bare anatase TiO2(101), reaction Ti(acac)4* + 4 H* (on O) → Ti vacancy holding 4 H + Ti(acac)4(g) at a top Ti atom (originally bonded to 5 O), 1.55 nm² cell by r2SCAN+rVV10 (remark: not checked against measurements; crowded by its periodic images) => ΔE_des of the etch product 3.37 eV
amorphous In-Ga oxide (In:Ga = 2:1), O atom (bonded to 2 In and 1 Ga; 3.04 Å from the defect) at an O vacancy (charge +2; the missing O was bonded to 3 In and 1 Ga; nearest metals In at 2.1 Å, Ga at 2.1 Å, In at 2.4 Å, In at 2.7 Å and Ga at 3.1 Å) by HSE06 on r2SCAN geometries (remark: such values missed their lab check; a learned potential made the glass) => ¹⁷O QCC (C_Q) 4.60 MHz
reaction RuCp2* → Ru(cyclo[CCHCHCHCH])(Cp)* + H* on Ru(0001) precovered with 1.3 (Cp) per nm², 1.59 nm² cell by rev-vdW-DF2 (remark: this method missed its lab check on clean surfaces' barriers) => reaction barrier measured from the adsorbed reactant 0.10 eV
tungsten carbide (space group P-6m2), unsupported nanowire of diameter 0.85 nm with its axis along [2-1-10], made, 16 atoms per repeat, as W8C8, in a competing spin state with moments of up to 0.22 μB that sum to 0.18 μB by r2SCAN (remark: magnetic here, unlike the bulk, perhaps spuriously; functionals differ widely on its moments; its moments gain little, and may vanish with more k-points) => E − E_ref per 16-atom cell (ref. = spin state with local moments up to 0.21 μB and a summed moment of 0.31 μB) -0.003 eV
amorphous 2:1:2 indium-gallium-zinc oxide, Zn atom (bonded to 4 O; 2.99 Å from the defect) at an O vacancy holding one H (charge -1; as H on metal; the missing O was bonded to 2 In and 2 Zn; nearest metals In at 2.2 Å, In at 2.2 Å, Zn at 2.5 Å, Zn at 2.9 Å and Zn at 3.0 Å) by r2SCAN (remark: such values missed their lab check; a learned potential made the glass; it may ionize in a larger cell; metals trap two of the electrons, and in HSE06 such forms are almost never as stable as charge +1; includes a lasting rearrangement of the glass) => C_Q(⁶⁷Zn) 25.3 MHz, electric field gradient asymmetry parameter 0.34
gas-phase formation of SiHClI2 and AlHCl2 from SiH2I2 and AlCl3 via ligand exchange by ωB97M-V//ωB97X-D3(BJ) (remark: not checked against measurements) => enthalpy of reaction at 298 K 55.7 kJ/mol, Gibbs free energy change for the reaction at 100 °C and 1 bar 51.3 kJ/mol, Gibbs free energy change for the reaction at 200 °C and 1 bar 50.2 kJ/mol, Gibbs free energy change for the reaction at 300 °C and 1 bar 49.0 kJ/mol, Gibbs free energy change for the reaction at 400 °C and 1 bar 47.8 kJ/mol
RuAl (space group Pm-3m), Fe migration by the vacancy mechanism, on Ru's site, paired with a vacancy of Ru by RPBE on r2SCAN geometries (remark: not checked against measurements; an upper bound; activation energies built on it missed their lab check) => E_m (3D) 2.15 eV, highest saddle-point energy for solute jumps, relative to the most stable solute–vacancy pair 1.81 eV
gas-phase dissociative electron attachment e⁻ + GeH(OMe)2 → Ge(OMe)2 + H⁻ by r2SCAN-D4//ωB97X-D3(BJ) (remark: not checked against measurements) => 0 K thermochemical threshold energy 0.53 eV